Calculated properties

[DFT (r2SCAN)] IrO2 (iridium oxide) [No. 136], phosphorus interstitial migration, at the highest-energy saddle point for 3D diffusion, P coordinated by 3 O: vibrational energy ħω of P in the fixed host (lower of two modes across the path) = 70 meV, vibrational energy ħω of P in the fixed host (higher of two modes across the path) = 86 meV